r²SCAN run on amorphous form of Ga₂O₃, O atom (bonded to 3 Ga; 3.17 Å from the defect) at interstitial H (charge -1; as a hydroxyl; nearest metals Ga at 2.4 Å, Ga at 2.5 Å, Ga at 2.5 Å, Ga at 2.6 Å and Ga at 2.7 Å) (remark: not checked against measurements; a learned potential made the glass; metals trap two of the electrons, and in HSE06 such forms are almost never as stable as charge +1; includes a lasting rearrangement of the glass; without the cell's charged background, about 0.2 eV higher per unit of positive charge; with the core hole its sign may differ) finished: initial-state O 1s core-level shift (CLS) from the mean O binding energy in the defect-free film = -0.40 eV, initial-state oxygen 1s core-electron binding energy minus that of the same atom without the defect = -0.91 eV
r²SCAN run on bixbyite In₂O₃, vacancy-vacancy pair (V_{O}–V_{O}), in its lowest form at each charge (remark: not checked against measurements) finished: min eig(Pij), elastic dipole tensor, q = +2, EF − E_VBM = 0 (positive for expansion) = 0.8 eV, middle eigenvalue of the elastic dipole tensor, charge state +2, EF at the valence band maximum (positive for lattice expansion) = 2.2 eV, P_max(q = +2, EF = E_VBM), largest eigenvalue of the elastic dipole tensor (positive = expansion) = 6.1 eV
a collision-limit estimate on ωB97M-V//PBE0-D3(BJ) with Lindemann falloff run on gas-phase reaction Cu(dmap)2 → Cu(dmap) + dmap, dmap: 1-dimethylamino-2-propoxide (remark: not checked against measurements) finished: upper bound on the rate constant as log10(k/s⁻¹), 300 °C, 100 Pa N₂ = -11.0
GGA-PBEsol run on Y+Ta co-substituted HfO₂ with the tetragonal P42/nmc structure (cation-site fractions: 6.25% Y, 6.25% Ta), clamped to the polar phase's (001) plane at -2% biaxial strain, in its own lowest orientation, one quasi-random Hf28Y2Ta2O64 cell (remark: the same calculation in r2SCAN+rVV10 missed its lab check; the tetragonal cell is distorted, and is tetragonal only on average) finished: εr^S (static, mean) = 30.7, out-of-plane static dielectric constant at fixed strain, with the fourfold axis along the film normal = 19.9, smallest principal component of the clamped static dielectric tensor = 19.8, second-largest principal static permittivity at constant strain = 32.9, ε_max^S (static, largest principal value) = 39.3
rev-vdW-DF2 run on single S adatom on a freestanding 1T-SnS₂ monolayer (remark: not checked against measurements) finished: q = 0 formation energy w.r.t. α-S = 0.74 eV, E_f (q = 0, Sn-rich) = 1.30 eV, E_f (q = 0, S-rich) = 0.74 eV
r2SCAN+rVV10 run on H-terminated Ge(001)-(2×1), reaction SiH2(g) + H* → SiH3* (insertion in a surface bond) at a surface Sn atom next to Ge, 2.56 nm² cell finished: length of the newly formed Si-Sn bond in the product = 2.58 angstrom, length of the newly formed Si-H bond in the product = 1.48 angstrom
rev-vdW-DF2//r2SCAN+rVV10 run on hydrogen-terminated Si(001)-2×1 surface, in-plane strain −1.5% (positive = tensile), reaction H(g) + H* → H2(g) (abstraction by a radical) at a surface Si atom, 2.29 nm² cell (remark: not checked against measurements) finished: reaction energy from separated reactants to separated products = -1.27 eV, reaction energy from separated reactants to adsorbed products, before desorption = -1.31 eV, energy needed to release the adsorbed product into the gas phase = 0.04 eV
BEEF-vdW on rescaled rev-vdW-DF2 geometries run on As in place of one Al atom 2.4 Å below the Al(111) surface (remark: the same calculation in rev-vdW-DF2 missed its lab check on pure metals) finished: substitutional incorporation energy (As source: gaseous AsH₃ minus 3/2 H₂, Al sink: crystalline Al) = -0.20 eV, segregation energy E_seg with respect to the same type of site at a depth of 4.7 Å (negative if this site is favoured) = -0.08 eV